compound & case & functional & remark & binding energy (positive if bound) relative to interstitial F 5.2 Å into the amorphous Al2O3 (Fermi level at the VBM of bixbyite In2O3) [eV] & binding energy (positive if bound) relative to interstitial F 5.2 Å into the amorphous Al2O3 (Fermi level at mid-gap of bixbyite In2O3) [eV] \\
\hline
near-interface O vacancy with F incorporated in an amorphous Al$_{2}$O$_{3}$/bixbyite In$_{2}$O$_{3}$(001) stack & 5.2 angstroms inside the Al$_{2}$O$_{3}$ (amorphous) from interface 1 & HSE06 & one site in one model; a nearby site is lower; a lower state of another sort isn't counted; a lower structure may be missing; includes a wider rearrangement of the stack; not checked against measurements & 2.60 & 3.95 \\